Simulation summary

Within HSE06 ΔSCF on r²SCAN+rVV10 geometries, an O atom (bonded to 2 H, and to Hf of the surface; donating an H bond to O) of intact adsorbed H2O on hydroxylated (-111) surface of monoclinic HfO2 with 2.3 terminal and 2.3 bridging OH groups per nm² (coverage = 0.76/nm2) (remark: its lab check passed, but had no case like this) is found to have a core-level O 1s binding energy (from the vacuum level of the adsorbate-free surface, calibrated to one measured line) of 538.47 eV and a core-level O 1s binding-energy shift (relative to the substrate's own line) of 3.27 eV.
Within PW6B95-D3(BJ)//ωB97X-D3(BJ), the gas-phase ligand exchange Pt(MeCp)(CH3)3 + AlH3 → PtH(CH3)3 + AlH2(MeCp) (remark: not checked against measurements) is found to have a transition-state enthalpy at 298 K (relative to the separated reactants, singlet path, step 1 of 2) of -4.9 kJ/mol.
Within DD-RSH-CAM, Sn on Ti's site in tetragonal BaTiO3 in P4mm (remark: the perfect host is probably unstable at 0 K; this charge state isn't settled) is found to have a distance from the Sn atom to its nearest neighbour, O (charge +1) of 2.03 Å, a displacement of the Sn atom from the lattice site (charge +1) of 0.11 Å, a distance from the Sn atom to its nearest neighbour, O (charge 0) of 2.03 Å and a displacement of the Sn atom from the lattice site (charge 0) of 0.11 Å.
The reaction O-[C4H12NSi]* + HfCpCl3 → O-Hf(C5H5)Cl2* + [C4H12NSi]Cl (HfCpCl3 = trichloro(cyclopentadienyl)hafnium) at a full inhibitor layer of bis(dimethylamino)dimethylsilane (bound by SiMe2(NMe2)2 + H* → SiC4H12N* + C2H7N; 2.1 per nm²) on a-SiO2 with a surface OH coverage of 4.1 per nm² (1.45 nm² supercell, gas pressure 10 Pa) was studied in transition-state theory on r²SCAN+rVV10 (remark: not checked against measurements; one patch of a glass that a learned potential made; the slab has a lower form; with estimated vibrations), where its log10 of the prefactor of the reaction from the adsorbed state in s⁻¹ (250 °C) equals 11.2 and its log10 of the rate constant of the reaction from the adsorbed state in s⁻¹ (250 °C) equals -10.7.